formula & space group & system & method & ionization potential [eV] \\
\hline
(10-10)-oriented Ba$_3$NiRu$_2$O$_9$ surface & P6$_3$/mmc & - & r2SCAN & 3.85 \\
SiSe & Pnma & (101) surface & r2SCAN+D4 & 4.32 \\
CuInSiTe4 & I-4 & (100) surface & r2SCAN+rVV10 & 5.21 \\
(20-1)-oriented Y$_4$Ga$_2$O$_9$ surface & P2$_1$/c & - & r2SCAN & 5.51 \\
(001)-oriented HfGeTe$_3$ surface & Pnma & - & r2SCAN & 4.77 \\
(100)-oriented α-SrCN$_2$ surface & - & - & r2SCAN & 4.85 \\
(110)-oriented double perovskite Ba$_2$MgMoO$_6$ surface & - & - & r2SCAN & 5.61 \\
(11-28)-oriented Sr$_3$SbBO$_3$ surface & P6$_3$/mmc & - & r2SCAN & 3.24 \\
(210)-oriented Cd$_2$SiO$_4$ surface & Pnma & - & r2SCAN & 6.59 \\
(001)-oriented CuIn$_2$Ga$_2$Sb$_2$PTe$_2$ surface & I-4m2 & - & r2SCAN+rVV10 & 5.11 \\
(111)-oriented CO$_2$-I surface & - & - & r2SCAN+rVV10 & 9.23 \\
(001)-oriented ZrMo$_2$O$_8$ surface & C2/m & - & r2SCAN+rVV10 & 9.18 \\
(10-14)-oriented calcite LuBO$_3$ surface & R-3c & - & r2SCAN & 6.49 \\
(100)-oriented zircon-type ScAsO$_4$ surface & I4$_1$/amd & - & r2SCAN & 8.03 \\
(010)-oriented HgAu$_2$SnSe$_3$S surface & Cm & - & r2SCAN+rVV10 & 5.97 \\
(100)-oriented Ba$_2$Zn$_3$F$_{10}$ surface & C2/m & - & r2SCAN & 7.09 \\